Computed values

ordered RuSe0.5S1.5 (P21), (010) facet, SeS termination above 2 Ru, from the bulk band edges by HSE06 hybrid DFT -> electron affinity χ 4.31 eV
alpha-ZnP2O6 (C2/c), (010) surface, ending in 2 O over Zn, from the bulk band edges by HSE06 hybrid DFT -> electron affinity χ 4.06 eV
strontium metaborate (Pbcn), (001) facet, O termination above B, from the bulk band edges by r2SCAN meta-GGA -> electron affinity χ 0.75 eV
Ba3Si2B6O16 (P-1), (010) surface, ending in Ba over O, from the bulk band edges by r2SCAN meta-GGA -> electron affinity χ -1.06 eV